Computed values

r2SCAN meta-GGA predicts that the (010) surface of Sr2InGa2 in C2/m, no. 12 (top layer Sr2InGa2, then Sr2InGa2) has a surface energy per unit area of 0.80 J m-2.
HSE06 hybrid DFT predicts that an Al self-interstitial (Al_i) in Al2Si2O7 in C2/c, no. 15 has a (3+/1+) charge transition level above the VBM of 5.16 eV and a (3+/1+) charge transition level below the CBM of 2.02 eV.
r2SCAN meta-GGA gives the (101) surface of FePdTeO6 in P42nm, no. 102 (top layer O, then FeO, from the bulk band edges) an ionisation energy of 6.55 eV.
HSE06 hybrid DFT predicts that the (100) surface of SiTeS in P21/c, no. 14 (top layer Te, then S, from the bulk band edges) has an electron affinity of 3.37 eV.
r2SCAN meta-GGA gives the (010) surface of NaPr2IrO6 in P21/c (ending in O over O, from the bulk band edges) (remark: 4f levels left out) an ionisation energy of 4.65 eV.
r²SCAN+rVV10 predicts that K2Sn(SH)6 in R-3, no. 148 has an E_exf per unit area of 16.7 meV Å⁻², an exfoliation energy per atom of 57 meV/atom, an ionization potential of the 2D sheet of 5.89 eV and an electron affinity of the monolayer of 2.77 eV.
r2SCAN meta-GGA gives a chemically disordered alloy of ScxMo1−xN (x = 0.75) in Fm-3m, no. 225 a cell volume per atom of 10.9 A^3/atom.
r2SCAN meta-GGA predicts that the (001) surface of Nb5Ge in Cmmm, no. 65 (top layer 3 Nb, then Nb2Ge) has a workfunction of 4.24 eV.
HSE06 hybrid DFT predicts that a Cr-for-Cd substitution (CrCd) in CdTe has a (1+/0) charge transition level above the VBM of 0.10 eV, a (1+/0) charge transition level below the CBM of 1.47 eV, a (0/1−) charge transition level above the VBM of 1.33 eV and a (0/1−) charge transition level below the CBM of 0.24 eV. In the lab, CdTe (F-43m) shows a defect level above the valence band of 1.3 eV (for Cr, single acceptor (0/-)).
HSE06 hybrid DFT predicts that the (110) surface of Ge2SiO6 in C2/c, no. 15 (top layer O, then Ge, from the bulk band edges) has an ionisation energy of 9.11 eV.
HSE06 hybrid DFT predicts that a Cr-for-Ga substitution (CrGa) in Ga5As3Se3 in Pmm2, no. 25 (at (x, y, z) = (0, 0.34, 0.01), Wyckoff 2g) has a (0/1−) charge transition level above the VBM of 0.75 eV and a (0/1−) charge transition level below the CBM of 0.72 eV.
r²SCAN with HSE06 band edges gives interstitial Cu in ZrF4 in P21/c (remark: further charges may be stable) an unpaired-electron count n_unp at a net charge of +3 of 2, an unpaired-electron count n_unp at a net charge of +2 of 1, an unpaired-electron count n_unp at a net charge of +1 of 0.00 and an unpaired-electron count n_unp at a net charge of 0 of 1.